{"compound": "Hf3ZrO8", "space_group": "P1", "system": "+1.5% biaxial strain in the (001) plane", "method": "DFT-PBE", "hole effective mass m_h* harmonically averaged over directions [m₀]": 1.792, "E_strain [meV atom⁻¹]": 6.664, "avg. in-plane stress (+ = tension) [GPa]": 6.511}
{"compound": "SnGe2Si3N8", "space_group": "Pm", "system": "15 GPa", "method": "DFT-r2SCAN", "remark": "doubtful", "hole effective mass m_h* harmonically averaged over directions [m₀]": 1.696}
{"compound": "HInO2", "space_group": "Pmn2_1", "method": "DFT-PBE", "remark": "doubtful", "hole effective mass m_h* harmonically averaged over directions [m₀]": 0.996}
{"compound": "ordered Sn0.25Si0.75S2", "space_group": "C2", "system": "sheared by +5.4% between the [010] and [001] axes", "method": "DFT-PBE", "remark": "doubtful", "hole effective mass m_h* harmonically averaged over directions [m₀]": 0.954}
{"compound": "Si3Ge3N8", "space_group": "R3", "method": "DFT-PBEsol", "remark": "doubtful", "hole effective mass m_h* harmonically averaged over directions [m₀]": 1.488}
{"compound": "ordered Ge0.125Si0.875", "space_group": "Pmm2", "system": "sheared by +1.5% between the [100] and [010] axes", "method": "DFT-r2SCAN", "hole effective mass m_h* harmonically averaged over directions [m₀]": 0.205, "E_strain [meV atom⁻¹]": 0.748, "τ_shear [GPa]": 0.782}
{"compound": "ordered GaSe0.5S0.5", "space_group": "P6_3mc", "system": "(0001) in-plane biaxial strain of +0.75%", "method": "revPBE+D3", "hole effective mass m_h* harmonically averaged over directions [m₀]": 0.304, "E_strain [meV atom⁻¹]": 0.839, "avg. in-plane stress (+ = tension) [GPa]": 0.858}
{"compound": "TlPbBr3", "space_group": "Pm-3m", "method": "WC", "hole effective mass m_h* harmonically averaged over directions [m₀]": 0.124}
{"compound": "kalsilite (KAlSiO4)", "space_group": "P6_3", "method": "SCAN", "hole effective mass m_h* harmonically averaged over directions [m₀]": 1.962}
{"compound": "AsF5", "space_group": "P63/mmc", "method": "DFT-r2SCAN", "remark": "doubtful", "hole effective mass m_h* harmonically averaged over directions [m₀]": 8.247}
{"compound": "Sn4S5Se3", "space_group": "Cm", "system": "-2.4% biaxial strain in the (001) plane, other dimensions held", "method": "DFT-PBEsol", "remark": "doubtful: the gap is so narrow that the bands may be inverted", "hole effective mass m_h* harmonically averaged over directions [m₀]": 0.652}
{"compound": "ordered PbSe0.25Te0.75", "space_group": "R3m", "method": "DFT-PBEsol", "hole effective mass m_h* harmonically averaged over directions [m₀]": 0.442}
{"compound": "cubic CsPbF3", "space_group": "Pm-3m", "system": "+1.5% uniaxial strain along [001], other dimensions held", "method": "DFT-PBEsol", "hole effective mass m_h* harmonically averaged over directions [m₀]": 0.326, "E_strain [meV atom⁻¹]": 0.983, "tension-positive uniaxial stress [GPa]": 1.291}
{"compound": "baddeleyite-type TiO2", "expt.": "TiO2 (anatase, I41/amd): hole mass = 0.8 m_e (298 K)", "method": "PW91+U", "hole effective mass m_h* harmonically averaged over directions [m₀]": 1.152}
{"compound": "Cu2ZnHfS4", "space_group": "I-4", "method": "revTPSS", "remark": "doubtful", "hole effective mass m_h* harmonically averaged over directions [m₀]": 0.830}
{"compound": "Na2TaNbO6", "space_group": "Amm2", "method": "mBJ", "remark": "doubtful", "hole effective mass m_h* harmonically averaged over directions [m₀]": 6.830}
{"compound": "PbGeSi2O8", "space_group": "C2", "method": "DFT-PBEsol", "remark": "doubtful", "hole effective mass m_h* harmonically averaged over directions [m₀]": 4.174}
{"compound": "ZrMoO5", "space_group": "Pm", "system": "(010) in-plane biaxial strain of -1%", "method": "DFT-PBE", "hole effective mass m_h* harmonically averaged over directions [m₀]": 1.974, "E_strain [meV atom⁻¹]": 2.976, "avg. in-plane stress (+ = tension) [GPa]": -3.155}
{"compound": "SnBiSbTe4", "system": "sheet, +3% biaxial strain in its plane", "method": "PW91", "hole effective mass m_h* harmonically averaged over directions [m₀]": 0.457}
{"compound": "Si2GeN4", "space_group": "P21/m", "method": "DFT-PBE", "hole effective mass m_h* harmonically averaged over directions [m₀]": 1.153}
{"compound": "MgZn2In2O6", "space_group": "R3m", "system": "(0001) biaxial strain, ε_∥ = +2.4%, ε_⊥ = 0", "method": "DFT-PBEsol", "remark": "doubtful", "hole effective mass m_h* harmonically averaged over directions [m₀]": 1.269}
{"compound": "HfSn2GeO8", "space_group": "Cmm2", "system": "-1.5% axial strain in the [100] direction", "method": "DFT-r2SCAN", "hole effective mass m_h* harmonically averaged over directions [m₀]": 1.576}
{"compound": "MnNiF4", "space_group": "Cmmm", "method": "DFT-PBEsol", "remark": "doubtful", "hole effective mass m_h* harmonically averaged over directions [m₀]": 2.848}
{"compound": "GaAlBN3", "space_group": "C222_1", "method": "WC", "remark": "doubtful", "hole effective mass m_h* harmonically averaged over directions [m₀]": 0.968}